Simulation summary

Q: What does PBEsol ΔSCF on r2SCAN+rVV10 geometries give for a surface Ga atom (bonded to 4 O; 1.8 Å below the adsorbate-free surface's top heavy atom) beside reacted Si2Cl6 (split into Cl4Si2 (on O) and 2 × Cl (on Ga)) on bare β-Ga2O3(010) (coverage 0.73 per nm²) (remark: its lab check passed, but had no case like this; the surface is metastable, as it has a lower form; its calibration, in a metal, may not carry over; other products may be lower)?
A: The Ga 2p3/2 BE (vs. E$_{vac}$ of the adsorbate-free surface, one-point calibration to experiment) is 1123.70 eV.

Task: estimate the RPBE on r2SCAN geometries result for substitutional Ti on the Au site in AuAl$_{2}$ (Fm$\bar{3}$m) (Δμ$_{i}$ ≤ 0 and vacancy E$_{f}$ ≥ 0 as the only bounds on the rich limits, no limits from other compounds) (remark: not checked against measurements).
Answer: solution energy of Ti under Au-rich conditions, relative to bulk Ti 3.28 eV and solution energy of Ti under Al-rich conditions, relative to bulk Ti 2.03 eV

Task: estimate the PBEsol on HSE06 geometries result for substitutional Ca on the Al site complexed with substitutional Ca on the Al site in alpha-Al$_{2}$O$_{3}$ (charge -1, spin 1/2, about C1 symmetry, nucleus: O with 3 Al at 1.85 to 1.96 Å and 1 Ca at 2.40 Å, 2.2 Å from the atom with the most spin).
Answer: ¹⁷O isotropic hyperfine coupling constant -38.8 MHz, axial component of the ¹⁷O hyperfine tensor, (A∥ − A$_{iso}$)/2 -60.1 MHz, oxygen-17 quadrupole coupling constant (QCC) -5.17 MHz and net unpaired spin inside the atomic Voronoi polyhedron 0.378 electrons

Q: What does r²SCAN give for an O atom (bonded to 3 In and 1 Ga; 3.30 Å from the defect) at an O vacancy (charge 0; the missing O was bonded to 1 In and 2 Ga; nearest metals Ga at 1.5 Å, In at 1.6 Å, Ga at 2.6 Å, Ga at 3.3 Å and In at 3.4 Å) in a-In-Ga-O (cation ratio In:Ga = 1:1) (remark: not checked against measurements; a learned potential made the glass; with the core hole its sign may differ)?
A: The initial-state O 1s core-level binding energy shift relative to the O average in the defect-free film is 0.14 eV and the O 1s binding energy shift without final-state effects, relative to the same atom in the absence of the defect is -0.23 eV.

Q: What does optB88-vdW//rev-vdW-DF2 give for the step in which adsorbed MoBr$_{4}$ and adsorbed SiH$_{3}$ react to give adsorbed MoBr$_{3}$ and adsorbed SiH$_{3}$Br on Si-terminated Mo$_{5}$Si$_{3}$(110) (remark: the same calculation in rev-vdW-DF2 missed its lab check; close to its periodic image, so may depend on the cell's size)?
A: The reaction barrier referenced to the separately adsorbed reactants is 1.26 eV.

Task: estimate the HSE06 (partly with r2SCAN force constants) + T-matrix result for substitutional Si on the Ga site in ZnInGaO$_{4}$ (R3m) (ordered model, q = +1) (remark: not checked against measurements; the defect's scattering is probably a little low; a charged defect's resonance can depend on the cell's size; the real, disordered material conducts heat much less well).
Answer: frequency of the lowest phonon-scattering resonance, sharp or broad, determined from scattering phase shifts 5.5 THz

Q: What does r²SCAN give for vacancy-mediated migration of Be in ScAl (Pm$\bar{3}$m) (substitutional on the Al site, paired with an Al vacancy, chemical potentials limited by the elemental phases or spontaneous vacancy formation, competing compounds neglected) (remark: this method missed its lab check; the whole cell distorts, so it may depend on the cell's size; an upper bound; diffusion in real samples may be far faster)?
A: The E$_{a}$ for diffusion, equilibrium c$_{v}$, Sc-rich is 3.27 eV and the E$_{a}$ for diffusion, equilibrium c$_{v}$, Al-rich is 4.25 eV.

Q: What does transition-state theory with Eckart tunneling on ωB97M-V//ωB97X-D3(BJ) give for the gas-phase oxygen transfer Ir(acac)(cod) + N2O → IrO(acac)(cod) + N2 (acac: acetylacetonate, cod: 1,5-cyclooctadiene) (remark: this method missed its lab check on rates; needs a change of spin, so may be far slower; strong spin-orbit coupling is left out; a far lower saddle may exist)?
A: The log10 k$_{HPL}$ (triplet pathway, T = 100 °C, k in cm³/molecule/s) is -34.1, the log10 k$_{HPL}$ (triplet pathway, T = 200 °C, k in cm³/molecule/s) is -29.6, the log10 k$_{HPL}$ (triplet pathway, T = 300 °C, k in cm³/molecule/s) is -26.7 and the log10 k$_{HPL}$ (triplet pathway, T = 400 °C, k in cm³/molecule/s) is -24.6.

Q: What does B2GP-PLYP-D3(BJ)//ωB97X-D3(BJ) give for the gas-phase dissociative electron attachment e⁻ + La(vinyl)3 → La(vinyl)2⁻ + C2H3 (remark: not checked against measurements)?
A: The thermochemical onset at 0 K is 2.75 eV.

Task: estimate the r2SCAN+rVV10 result for the short-circuited Al(111)/Pca2_1-ZrO$_{2}$(001)/Al(111) heterostructure (8 cation layers thick, fcc Al strained to match the film, abrupt interfaces, single domain, polarization referenced to cubic fluorite) (remark: this method missed its lab check; the electrode is strained by up to 6.5%; includes any change in the interface's bonding).
Answer: n-type SBH difference between polarization states (away from minus toward the electrode) -0.23 eV and eff. screening length -0.017 Å

Q: What does r2SCAN on HSE06 geometries give for Na on Mg's site next to a vacancy of Mg in MgO (Fm-3m) (charge +1, spin 2, about C2v symmetry)?
A: The total magnesium spin population is -0.07 electrons, the total sodium spin population is 0.00 electrons and the total oxygen spin population is 4.08 electrons.

Q: What does HSE06 give for substitutional Sc on the Al site complexed with substitutional S on the N site in wurtzite AlN (charge 0, spin 1/2, about Cs symmetry, nucleus: N with 3 Al at 1.83 to 1.85 Å and 1 Sc at 2.14 Å, 2.14 Å from the atom with the most spin)?
A: The a$_{iso}$(¹⁴N) is -1.31 MHz, the ¹⁴N anisotropic hyperfine constant b (A∥ = a + 2b) is 1.23 MHz, the e²Qq/h (¹⁴N) is -0.82 MHz, the η$_{Q}$ is 0.24, the net unpaired spin inside the atomic Voronoi polyhedron is 0.033 electrons and the p contribution to the site's PAW-sphere spin magnetisation is 0.006 electrons.

Q: What does PBEsol ΔSCF on r2SCAN+rVV10 geometries give for a C atom (bonded to H and 2 C; one of 3 alike) of intact adsorbed pyridine on ($\bar{1}$11)-oriented monoclinic HfO$_{2}$ with a hydroxylated surface holding 2.3 terminal OH, 2.3 bridged OH and 2.3 H$_{2}$O per square nanometre (coverage 0.76 × 10¹⁴ cm⁻²) (remark: its lab check passed, but had no case like this)?
A: The C 1s BE (vs. E$_{vac}$ of the adsorbate-free surface, one-point calibration to experiment) is 290.67 eV.

Q: What does PBEsol ΔSCF on r2SCAN+rVV10 geometries give for a C atom (in C6H15InN; bonded to 3 H and N; one of 2 alike) of the adsorbed product of the step O-H* + InMe2(dmp) → O-InMe(dmp)* + CH4 (dmp = 3-dimethylaminopropyl) on hydroxylated (0001) surface of wurtzite ZnO with 5.6 bridging OH groups per nm² (coverage 0.92 × 10¹⁴ cm⁻²) (remark: not checked against measurements; the slab has an unscreened polarization field; the product may have lower forms)?
A: The core-level C 1s binding-energy shift (relative to C bonded to 3 H and N in gaseous InMe2(dmp)) is -2.32 eV.

Task: estimate the LAK on r2SCAN geometries result for an O atom (bonded to 4 In at 2.12 to 2.39 Å) in a-In-Ga-O (cation ratio In:Ga = 2:1) (defect-free quenched configuration #3) (remark: such values missed their lab check; a learned potential made the glass).
Answer: ¹⁷O quadrupolar coupling constant C_Q -3.01 MHz

Task: estimate the result of a mean-field microkinetic model on r2SCAN+rVV10//rev-vdW-DF2 (worse than guessing on published processes) for thermal ALD of ZrSi2 on Si-terminated ZrSi2(021) (axes c < a < b) from Zr(CH3)2Cp2, then SiHCl3, then H2 (doses: 10 Pa for 2 s then 100 Pa for 10 s then 100 Pa for 10 s, with 5 s purges) (remark: this model missed its lab check; the model has no sink for the precursor's carbon, so any that stays limits growth; some by-products' volatility is assumed; saturation is unsure, as dense layers rebuild the surface; no growth of ZrSi2, with solid C favoured; that may be false, as this functional puts deposition too far uphill).
Answer: net Si growth per cycle at 300 °C -0.028 atoms/nm² and net Zr growth per cycle at 300 °C 0.00 atoms/nm²